Simulation summary

| Formula | Symmetry | Theory | Mean Bader atomic volume of potassium [Å³] | Mean Bader atomic volume of indium [Å³] | Mean Bader atomic volume of tin [Å³] | Mean Bader atomic volume of chlorine [Å³] |
|---|---|---|---|---|---|---|
| Sn2InK2Cl7 | No. 44 | r²SCAN+rVV10 | 21.6 | 36.2 | 23.9 | 35.6 |